DFT results

At the DFT-HSE06 level, an O vacancy with added 2 H near the interface of amorphous Al2O3 on amorphous InGa3Zn2O8 (4.9 Å into the amorphous InGa3Zn2O8 from interface 1) (remark: one site in one model; the passivant doesn't stay bonded at the defect; not checked against measurements) shows a dissociation energy into 2 separate interstitial H atoms 5.5 Å into amorphous InGa3Zn2O8 (positive if bound), Fermi level at the conduction band minimum of amorphous InGa3Zn2O8 of -0.48 eV.